formula, case, functional, bond order (Wiberg) of the B–N linkage to the departing fragment, central B atomic charge (IAO) [e], intrinsic atomic orbital (IAO) charge of the departing nitrogen [e], bond order (Wiberg) of the new B–F linkage
second intermediate in the aqueous cleavage of the B-N bond of B(NH2)2-NHB(NH2)2 (a cluster model of boron nitride) by F⁻, "3 further explicit waters, etchant at 1 mol/L, associative path; at this point: adduct", ωB97M-V/SMD//B3LYP-D4, 0.63, 0.83, -0.72, 0.66